## a free-standing (100) film of 6 cation layers cut from monoclinic (P21/c) Hf0.5Zr0.5O2, Hf and Zr in alternate planes, at +1.5% biaxial strain, bare
HSE06 on r2SCAN+rVV10 geometries results
remark: not checked against measurements; the k-mesh can miss a band edge
ionisation energy I (mean of top and bottom faces): 8.26 eV
E_vac − E_CBM averaged over both faces: 3.30 eV
calculated electronic band gap (counting any surface states): 5.0 eV

## unsupported 8-cation-layer HfO2 (112) slab cleaved from the tetragonal P42/nmc phase, indexed with a = 3.6 Å, b = 3.6 Å, c = 5.2 Å, clean slab biaxially strained by -3%
one-shot HSE06 on r2SCAN+rVV10 orbitals and geometries results
remark: this method missed its lab check; it may have no barrier to the lower form; only metastable; the k-mesh can miss a band edge
ionization energy (IE) from the bulk VBM to the mean vacuum level of the two faces: 8.07 eV

## free-standing TiO2 in the rutile structure (P42/mnm, (110) slab, thickness = 4 cation layers), 2×1 cell, with 1 × (O replaced by 2 F) on each face per 38 Å² cell
HSE06 on r2SCAN+rVV10 geometries results
remark: not checked against measurements; the k-mesh can miss a band edge
ionisation energy I (mean of top and bottom faces): 9.10 eV
E_vac − E_CBM averaged over both faces: 5.44 eV
calculated electronic band gap (counting any surface states): 3.7 eV

## m-ZrO2 (010) slab in vacuum (P21/c, 6 cation layers), with 1 adsorbed HF per face in a 27 Å² surface unit cell
one-shot HSE06 on r2SCAN+rVV10 orbitals and geometries results
remark: this method missed its lab check; sensitive to the arrangement of H; the k-mesh can miss a band edge
ionization energy (IE) from the bulk VBM to the mean vacuum level of the two faces: 8.57 eV

## a free-standing (100) film of 6 cation layers cut from β (C2/m) Ga2O3, indexed on a 12.2 × 3.0 × 5.8 Å cell, 2×1 cell, with 2 × (O replaced by NH) on each face per 35 Å² cell
one-shot HSE06 on r2SCAN+rVV10 orbitals and geometries results
remark: not checked against measurements; sensitive to the arrangement of H; the k-mesh can miss a band edge
ionisation energy I (mean of top and bottom faces): 6.01 eV
E_vac − E_CBM averaged over both faces: 2.41 eV
calculated electronic band gap (counting any surface states): 3.6 eV

## free-standing (110) film of 7 cation layers cut from zinc blende (F-43m) AlN, indices defined for lattice constants 4.4, 4.4, 4.4 Å, nothing adsorbed
HSE06 on r2SCAN+rVV10 geometries results
remark: this method missed its lab check; the k-mesh can miss a band edge
ionization energy (IE) from the bulk VBM to the mean vacuum level of the two faces: 6.93 eV